compound, space group, case, theory, remark, surface energy [J/m²]
(010)-oriented BaPd2Al5 surface, Immm, 18.3 Å thick film, BEEF-vdW, doubtful: it includes the strain energy of another functional's geometry, 1.2